Simulation summary

With LDA, we obtain for a (1 0 0)-oriented GeSc2Te4 surface (I-4m2, no. 119) (5.9 Å thick film) a surface energy σ of 0.33 J m-2.
Calculations on a two-dimensional structure of CdI2-type NiO2 (3-layer-thick film) with HSE06 yield an E_vac − E_VBM of 9.38 eV.
With LDA, we obtain for a (1 0 1)-oriented ThCr2Si2-type Co2SrP2 surface (3.5 Å thick film) (remark: doubtful) a DOS within ~0.2 eV of E_F of 0.897 states/eV per atom and a spin polarization near the Fermi level of -19.44 %.
With PBE+D3(BJ), we obtain for BiCdO2Cl (P21/m, no. 11) a formation energy from the elements of -1.27 eV atom⁻¹.
With WC, we obtain for a (11-20)-oriented Fe2SeTe surface (P-6m2, no. 187) (6.0 Å thick film) a net magnetization of 1.17 Bohr magnetons per atom.
With PBEsol, we obtain for a Ge_Sn× center (next to 6 Te) in Sn2GeSeTe2 (P3m1, no. 156) (supercell size: 24 atoms) a calculated HOMO-LUMO energy gap ΔE_HL of 0.118 eV.
With MACE-MPA-0 (machine-learned potential), we obtain for Pb3SSeTe (P3m1, no. 156) a formation energy from the elements of -0.51 eV atom⁻¹.
With PBE, we obtain for Sn3GeO8 (Cmmm, no. 65) an a-axis length of 6.695 Å, a lattice parameter b of 6.724 Å and a c of 6.329 Å.